{"compound": "amorphous HfO2 with 6.7 OH/nm²", "system": "reaction HfCl4 → HfCl3* + Cl* at a full inhibitor layer of (dimethylamino)trimethylsilane (bound by SiMe3(NMe2) + H* → SiC3H9* + C2H7N; 2.5 per nm²), at a gas pressure of 10 Pa, in a 1.19 nm² simulation cell", "method": "transition-state theory on r2SCAN+rVV10", "remark": "not checked against measurements; a higher saddle may lie on the way; from a constrained structure, not a true saddle; one patch of a glass that a learned potential made; with estimated vibrations", "activation energy for reaction out of the adsorbed state from the Arrhenius equation at 250 °C [eV]": 0.36, "log10 A (s⁻¹), reaction from the adsorbed state, 250 °C": 13.4, "log k (base 10, k in s⁻¹) for the surface reaction from the adsorbed state at 250 °C": 9.9, "log10 of the reverse rate constant in s⁻¹ at 250 °C": 7.5, "log10 of the forward rate per site in s⁻¹ at 250 °C, ignoring the reverse reaction": 4.1}
{"compound": "amorphous Al2O3 with 7.2 OH/nm²", "system": "reaction [C2H5O]* + MoCl5 → Cl* + [C2H5O]MoCl4 at a full inhibitor layer of ethanol (bound by EtOH + OH* → C2H5O* + H2O; 5.4 per nm²), at a gas pressure of 10 Pa, in a 1.11 nm² simulation cell", "method": "transition-state theory on optB88-vdW//r2SCAN+rVV10", "remark": "not checked against measurements; from a constrained structure, not a true saddle; one patch of a glass that a learned potential made; the slab has a lower form; with estimated vibrations", "activation energy for reaction out of the adsorbed state from the Arrhenius equation at 400 °C [eV]": 0.54, "log k (base 10, k in s⁻¹) for the surface reaction from the adsorbed state at 400 °C": 9.2, "log10 of the probability of reaction per gas-surface collision at 400 °C": -2.5}
{"compound": "amorphous Si2N2O surface terminated with 1.7 NH2, 3.4 OH and 3.4 NH groups per nm²", "system": "reaction O-H* + SiH4 → O-SiH3* + H2, at a gas pressure of 10 Pa, in a 1.18 nm² simulation cell", "method": "transition-state theory on ωB97M-V//r2SCAN+rVV10", "remark": "r2SCAN+rVV10 missed its lab check on sticking probabilities; its edge-sharing tetrahedra may be unusually reactive; one patch of a glass that a learned potential made; the slab has a lower form", "activation energy for reaction out of the adsorbed state from the Arrhenius equation at 250 °C [eV]": 1.42, "log k (base 10, k in s⁻¹) for the surface reaction from the adsorbed state at 250 °C": -2.2, "log10 of the reverse rate constant in s⁻¹ at 250 °C": -8.7, "log10 of the probability of reaction per gas-surface collision at 250 °C": -14.3}
{"compound": "W (110), bare", "system": "reaction HfCp(NMe2)3 → C11H22HfN3* + H* (by C-H scission; HfCp(NMe2)3 = (cyclopentadienyl)tris(dimethylamido)hafnium) at a full inhibitor layer of acetylacetone (enol) (bound by Hacac → C5H7O2* + ½ H2; 2.7 per nm²), at a gas pressure of 10 Pa, in a 1.48 nm² simulation cell", "method": "transition-state theory on rev-vdW-DF2//r2SCAN+rVV10", "remark": "not checked against measurements; with estimated vibrations", "activation energy for reaction out of the adsorbed state from the Arrhenius equation at 250 °C [eV]": 2.20, "log k (base 10, k in s⁻¹) for the surface reaction from the adsorbed state at 250 °C": -13.0, "log10 of the probability of reaction per gas-surface collision at 250 °C": -26.6}
{"compound": "bare Cu(111)", "system": "reaction HfCp(NMe2)3 → C11H22HfN3* + H* (by C-H scission; HfCp(NMe2)3 = (cyclopentadienyl)tris(dimethylamido)hafnium) at a full inhibitor layer of 1,3-dimethylimidazol-2-ylidene (bound by IMe → C5H7N2* + ½ H2; 3.4 per nm²), 1.48 nm² cell, gas at 10 Pa", "method": "transition-state theory on r2SCAN+rVV10", "remark": "not checked against measurements; the inhibitors move aside, over an unknown barrier; with estimated vibrations", "activation energy for reaction out of the adsorbed state from the Arrhenius equation at 250 °C [eV]": 1.65, "log10 A (s⁻¹), reaction from the adsorbed state, 250 °C": 12.7, "log k (base 10, k in s⁻¹) for the surface reaction from the adsorbed state at 250 °C": -3.1, "log10 of the probability of reaction per gas-surface collision at 250 °C": -15.4}
{"compound": "Si(100)-(2×1) with two H per dimer, one on each dimer atom", "system": "reaction [C4H10O3P]* + Ru(tmm)(CO)3 → [C4H10O3P]Ru(tmm)(CO)2* + CO (Ru(tmm)(CO)3 = tricarbonyl(trimethylenemethane)ruthenium) at a full inhibitor layer of butylphosphonic acid (bound by BuPO3H2 + H* → PC4H10O3* + H2; 5.1 per nm²), less one molecule per cell,, at a gas pressure of 10 Pa, in a 1.18 nm² simulation cell", "method": "transition-state theory on HSE06-D3(BJ)//r2SCAN+rVV10", "remark": "not checked against measurements; from a constrained structure, not a true saddle; with estimated vibrations", "activation energy for reaction out of the adsorbed state from the Arrhenius equation at 250 °C [eV]": 2.38, "log k (base 10, k in s⁻¹) for the surface reaction from the adsorbed state at 250 °C": -8.6, "log10 of the reverse rate constant in s⁻¹ at 250 °C": 10.6, "log10 of the probability of reaction per gas-surface collision at 250 °C": -22.0}
{"compound": "a-Si3N4 with 4.3 NH2/nm² and 4.3 NH/nm²", "system": "reaction N-H* + WCl5 → N-WCl4* + HCl at a full inhibitor layer of acetic acid (bound by AcOH + NH2* → C2H3O2* + NH3; 4.3 per nm²), less one molecule per cell,, at a gas pressure of 10 Pa, in a 1.16 nm² simulation cell", "method": "transition-state theory on rev-vdW-DF2//r2SCAN+rVV10", "remark": "not checked against measurements; an unconfirmed saddle; its edge-sharing tetrahedra may be unusually reactive; one patch of a glass that a learned potential made; the slab has a lower form; with estimated vibrations", "activation energy for reaction out of the adsorbed state from the Arrhenius equation at 400 °C [eV]": 1.49, "log k (base 10, k in s⁻¹) for the surface reaction from the adsorbed state at 400 °C": 2.1, "log10 of the probability of reaction per gas-surface collision at 400 °C": -7.7}
{"compound": "Co (0001), bare", "system": "reaction Ru(EtCp)2 → C14H17Ru* + H* (by C-H scission; Ru(EtCp)2 = bis(ethylcyclopentadienyl)ruthenium) at a full inhibitor layer of ethanol (bound by EtOH → C2H5O* + ½ H2; 5.4 per nm²), less one molecule per cell,, at a gas pressure of 10 Pa, in a 1.47 nm² simulation cell", "method": "transition-state theory on r2SCAN+rVV10", "remark": "not checked against measurements; an unconfirmed saddle; the reference layer relaxed to a lower form; with estimated vibrations", "activation energy for reaction out of the adsorbed state from the Arrhenius equation at 250 °C [eV]": 1.27, "log10 A (s⁻¹), reaction from the adsorbed state, 250 °C": 13.1, "log k (base 10, k in s⁻¹) for the surface reaction from the adsorbed state at 250 °C": 0.8, "log10 of the reverse rate constant in s⁻¹ at 250 °C": 3.4, "log10 of the probability of reaction per gas-surface collision at 250 °C": -12.7}
{"compound": "clean TiN(100)", "system": "reaction Mo(PhEt)2 → C16H19Mo* + H* (by C-H scission, on the surface's metal atoms; Mo(PhEt)2 = bis(ethylbenzene)molybdenum) at a full inhibitor layer of pyridine (bound by pyridine → C5H4N* + ½ H2; 4.5 per nm²), less one molecule per cell,, at a gas pressure of 10 Pa, in a 1.78 nm² simulation cell", "method": "transition-state theory on rev-vdW-DF2//r2SCAN+rVV10", "remark": "not checked against measurements; an unconfirmed saddle; with estimated vibrations", "activation energy for reaction out of the adsorbed state from the Arrhenius equation at 250 °C [eV]": 1.97, "log k (base 10, k in s⁻¹) for the surface reaction from the adsorbed state at 250 °C": -6.2}
{"compound": "bare Ru(0001)", "system": "reaction Ru(chd)(CO)3 → Ru(chd)(CO)2* + CO* (Ru(chd)(CO)3 = tricarbonyl(1,3-cyclohexadiene)ruthenium) at a full inhibitor layer of bis(dimethylamino)dimethylsilane (bound by SiMe2(NMe2)2 → SiC6H17N2* + ½ H2; 1.9 per nm²), 1.57 nm² cell, gas at 10 Pa", "method": "transition-state theory on rev-vdW-DF2//r2SCAN+rVV10", "remark": "not checked against measurements; from a constrained structure, not a true saddle; the inhibitors move aside, over an unknown barrier; the rate leaves out the wait in a deeper state, so may be far too fast; the top may be a constrained point on the way into the layer; with estimated vibrations", "activation energy for reaction out of the adsorbed state from the Arrhenius equation at 250 °C [eV]": 1.12, "log k (base 10, k in s⁻¹) for the surface reaction from the adsorbed state at 250 °C": 1.3, "log10 of the reverse rate constant in s⁻¹ at 250 °C": -15.6, "log10 of the probability of reaction per gas-surface collision at 250 °C": -13.2}
{"compound": "amorphous SiO2 with 4.1 OH/nm²", "system": "reaction OctPO3H2 → C8H18O3P* + H* (by O-H scission, opening one of the surface's Si-O bonds; OctPO3H2 = octylphosphonic acid), at a gas pressure of 10 Pa, in a 2.90 nm² simulation cell", "method": "transition-state theory on optB88-vdW//r2SCAN+rVV10", "remark": "r2SCAN+rVV10 missed its lab check on sticking probabilities; a lower path may exist; one patch of a glass that a learned potential made; the slab has a lower form", "activation energy for reaction out of the adsorbed state from the Arrhenius equation at 250 °C [eV]": 0.70, "log k (base 10, k in s⁻¹) for the surface reaction from the adsorbed state at 250 °C": 5.3, "log10 of the reverse rate constant in s⁻¹ at 250 °C": 5.8, "log10 of the forward rate per site in s⁻¹ at 250 °C, ignoring the reverse reaction": 4.2}
{"compound": "hydroxylated (-111) surface of monoclinic ZrO2, with 4.5 bridging OH groups per nm²", "system": "reaction C3H9OSi* + H2O → C3H10OSi + OH* at a full inhibitor layer of (dimethylamino)trimethylsilane (bound by SiMe3(NMe2) + H* → SiC3H9* + C2H7N; 3.0 per nm²), at a gas pressure of 10 Pa, in a 1.33 nm² simulation cell", "method": "transition-state theory on optB88-vdW//r2SCAN+rVV10", "remark": "r2SCAN+rVV10 missed its lab check on layers' densities and losses; a higher saddle may lie on the way", "activation energy for reaction out of the adsorbed state from the Arrhenius equation at 250 °C [eV]": 0.80, "log k (base 10, k in s⁻¹) for the surface reaction from the adsorbed state at 250 °C": 4.5, "log10 of the reverse rate constant in s⁻¹ at 250 °C": 11.6, "log10 of the probability of reaction per gas-surface collision at 250 °C": -5.9}